Compound & Space group & Method & Atomic volume [Å^3/atom] \\
\hline
Cs$_{2}$Mg$_{2}$KTlTe$_{4}$ & Cm & PET-OMAD-S (machine-learned potential) & 40.3 \\